Compound	Space group	Case	Theory	Remark	Defect formation enthalpy ΔHf [eV]
Sc5Pd2Au	I4/mcm	neutral Pd-on-Sc antisite (12-fold site), 32-atom cell, from the pure elements	HSE06	doubtful: it includes the strain energy of another functional's geometry	-0.56
monoclinic Ba4Au2AsP	P2/m, No. 10	neutral missing arsenic atom, 32-atom cell, from the pure elements	AM05	doubtful: it includes the strain energy of another functional's geometry	2.90
orthorhombic CsClF2	Pnnm, No. 58	neutral missing fluorine atom, 32-atom cell, from the pure elements	PBEsol	-	2.43
tetragonal TaCuAl2	P4/mmm, No. 123	neutral copper-on-aluminum antisite defect, 32-atom cell, from the pure elements	LDA	doubtful: it includes the strain energy of another functional's geometry	0.61
TiBr2I	Amm2	neutral I interstitial, 32-atom cell, from the pure elements	HSE06+D3(BJ)	doubtful: it includes the strain energy of another functional's geometry	1.43
orthorhombic BaCaZnS3	Cmcm, No. 63	neutral missing calcium atom, 36-atom cell, from the pure elements	PBEsol	doubtful	7.17
monoclinic Ta2RuSi2	C2/m, No. 12	neutral missing tantalum atom, 30-atom cell, from the pure elements	WC	doubtful: it includes the strain energy of another functional's geometry	2.87
ScHf5N6	C2/m	neutral N vacancy (site 2 of 2), 36-atom cell, from the pure elements	PET-MAD-S 1.6 (machine-learned potential)	-	3.63
La6YSe8	I4/mmm	neutral La vacancy, 30-atom cell, from the pure elements	PET-OMat-S (machine-learned potential)	-	2.19
tetragonal TaRhCu2	I-4m2, No. 119	neutral missing tantalum atom, 36-atom cell, from the pure elements	SevenNet-0 (machine-learned potential)	doubtful: it relaxed to a cell whose proportions differ from the given one's by over 8%	1.31
hexagonal Sr5Al5Sn	P-6m2, No. 187	neutral boron at an interstitial site, 44-atom cell, from the pure elements	SCAN+rVV10	doubtful: it includes the strain energy of another functional's geometry	1.72
hexagonal VNi2Ga	P63/mmc, No. 194	neutral nitrogen at an interstitial site, 32-atom cell, from the pure elements	HSE06	doubtful: it includes the strain energy of another functional's geometry	-0.63